When a Ga atom (neighbours O at 1.91, 1.92, 1.95 and 1.96 Å; H at 1.66 Å; nearest metal Ga at 3.17 Å; 1.66 Å from the defect) at interstitial H (charge -1; as H on metal; nearest metals Ga at 1.7 Å, In at 1.9 Å, Zn at 2.8 Å, Zn at 2.9 Å and Zn at 3.2 Å) in amorphous multicomponent oxide with In, Ga and Zn cations in a mole ratio of 1:1:2 is calculated with HSE06 on r2SCAN geometries (remark: such values missed their lab check; a learned potential made the glass; usually not the lowest form at this charge), the ⁷¹Ga quadrupole coupling constant (C_Q) is -15.7 MHz and the quadrupolar asymmetry is 0.59. When one NO molecule in TiSi2O6 (amorphous) (at one cell's bottleneck, in a ring of 2 Ti, 4 Si and 6 O atoms, centred 1.88 Å from the nearest atom of the undisturbed glass, closest contact N to O 2.46 Å, at the transition state) is calculated with r2SCAN+rVV10 (remark: a learned potential made the glass; the search can miss sites where the gas takes an electron or reacts), the total Bader charge of the molecule is -0.07 e, the spin moment on the molecule normalized to the free-molecule value is 0.96, the intramolecular bond distance is 1.171 Å, the displacement of the most displaced atom of the amorphous host is 0.71 Å and the energy cost of deforming the glass is 0.36 eV. We ran optB88-vdW//rev-vdW-DF2 on the reaction SiH3CH3* → SiH2CH3* + H* on Si-terminated CoSi2(111) precovered with 2.7 Me-amd per nm² (1.49 nm² cell, Me-amd: N,N'-dimethylacetamidinate) (remark: the same calculation in rev-vdW-DF2 missed its lab check on clean surfaces' barriers; the layer has a lower arrangement that the search missed; counts from the reactant's rearranged layer; the top may be too high, as its layer is in a higher form than the reactant's) and found that its transition-state energy referenced to the vapor-phase reactant is 0.53 eV. We ran rev-vdW-DF2 on the band of the antisymmetric Hf-O stretch of OH bonded to two Hf (one mode per cell) at the reacting site after the step O-H* + HfCl4 → O-HfCl3* + HCl on amorphous HfO2 with a surface OH density of 6.7 nm⁻² (1.2 nm² surface cell) (remark: not checked against measurements; one small patch, and a learned potential made the glass; the product may have lower forms) and found that its surface-normal component of the infrared intensity per cell is 39 km/mol. When C on O's site next to Mg on Al's site in alpha-Al2O3 (R-3c) (charge -1, spin 1, about C1 symmetry, nucleus: C with 3 Al at 1.90 to 2.07 Å and 1 Mg at 2.20 Å, part of the defect and with the most spin) is calculated with HSE06, the carbon-13 contact hyperfine coupling is 20.7 MHz, the ¹³C anisotropic hyperfine parameter b (A∥ = a + 2b) is -35.5 MHz, the N↑ − N↓ in the atom's Voronoi cell is 1.476 electrons, the local s-channel spin population (PAW-sphere projection) is 0.033 electrons and the p-projected spin magnetization within the atom's PAW sphere is 0.771 electrons. We ran LAK with a full core hole on r2SCAN geometries on an O atom (neighbours Zn at 2.03 Å (which has 4 O), In at 2.18 Å (4 O), In at 2.42 Å (5 O), In at 2.42 Å (6 O); 2.07 Å from the defect) at an O vacancy (charge +2; the missing O was bonded to 1 In and 2 Zn; nearest metals Zn at 2.0 Å, Zn at 2.1 Å, In at 2.2 Å, Zn at 3.4 Å and Zn at 3.6 Å) in amorphous indium zinc oxide with an atomic In:Zn ratio of 1:1 (1 eV broadening, energies calibrated against the measured ZnO peak) (remark: such values missed their lab check; a learned potential made the glass) and found that its O K-edge absorption threshold (taken at a cross-section of 0.25 Mb) is 530.06 eV, its O K-edge XAS centroid (528–548 eV) is 537.67 eV, its position of the 1st of 2 absorption peaks at the O K edge is 532.8 eV and its hν at the 2nd of 2 O K-edge absorption maxima is 538.4 eV. When the Va_{N}–Sc_{Ga} complex in alpha-GaN (charge +1, atom: Sc with 3 N at 2.04 to 2.06 Å, part of the defect) is calculated with r2SCAN (remark: the vacancy's electrons may be shared out unevenly), the ground-state q_Bader(Sc) is 1.81 e. We ran rev-vdW-DF2 on N2H4/Ru(10-15) with 1.8 acac nm⁻² preadsorbed (1.69 nm² cell, acac: acetylacetonate) and found that its net QTAIM charge on the adsorbate is 0.25 e, its change in surface work function after adsorption is -0.16 eV and its top harmonic vibrational frequency of the adsorbed species is 3401 1/cm.